Calculated properties

With DFT-r2SCAN, we obtain for PdPt3Zn in P21/m a shortest Pt–Zn bond length of 2.63 Å and a shortest Pd–Pt bond length of 2.74 Å.

With DFT-r2SCAN, we obtain for Sc6BiSb2As3 in C2/m a shortest Sc–As bond length of 2.74 Å, a shortest Sc–Sb bond length of 2.92 Å and a shortest Sc–Bi bond length of 2.96 Å.

Calculations on Ba₂AlSb₂ in Ibam with r²SCAN+rVV10 yield a shortest Al–Sb bond length of 2.80 Å and a shortest Ba–Al bond length of 3.45 Å.

With DFT-r2SCAN, we obtain for Ta₄WIr₅ in P4/mmm a shortest W–Ir bond length of 2.75 Å and a shortest Ta–Ir bond length of 2.79 Å.

Calculations on LaAg2Cl5 in C2/c with r²SCAN+rVV10 yield a shortest Ag–Cl bond length of 2.60 Å and a shortest La–Cl bond length of 2.76 Å.

Calculations on Cs₄PdP₂Se₈ in P2₁/c with r²SCAN+rVV10 yield a shortest P–Se bond length of 2.16 Å, a shortest Pd–Se bond length of 2.46 Å, a shortest Cs–Pd bond length of 3.51 Å and a shortest Cs–Se bond length of 3.59 Å.

With DFT-r2SCAN, we obtain for barium antimonate (BaSb₂O₆) in Fddd a shortest Sb–O bond length of 1.99 Å and a shortest Ba–O bond length of 2.60 Å.

With r²SCAN+rVV10, we obtain for Cs2Li2SiTe4 in P-1 a shortest Si–Te bond length of 2.47 Å, a shortest Li–Te bond length of 2.71 Å and a shortest Cs–Te bond length of 3.75 Å.

Calculations on Y3Zr4 in P63/m with DFT-r2SCAN yield a dNN(Zr–Zr) of 3.20 Å and a shortest Y–Zr bond length of 3.24 Å.

With DFT-r2SCAN, we obtain for Ti₂MnGa₂ in P4/mbm a dNN(Ga–Ga) of 2.52 Å, a shortest Mn–Ga bond length of 2.59 Å and a shortest Ti–Ga bond length of 2.59 Å.

Calculations on La₂Ga₃Si in P6̄m2 with DFT-r2SCAN yield a dNN(Ga–Ga) of 2.45 Å, a shortest Ga–Si bond length of 2.45 Å and a shortest La–Ga bond length of 3.30 Å.

With DFT-r2SCAN, we obtain for Dy₂PtAl₆Si₄ in R3̄m a shortest Al–Si bond length of 2.49 Å, a shortest Pt–Al bond length of 2.51 Å and a shortest Dy–Si bond length of 2.93 Å.